Calculated properties

## CaCd2NpO6 in R3
DFT (r2SCAN) results
computed smallest valence-to-conduction band separation at the same k-point: 2.14 eV
computed band gap including spin-orbit coupling: 1.87 eV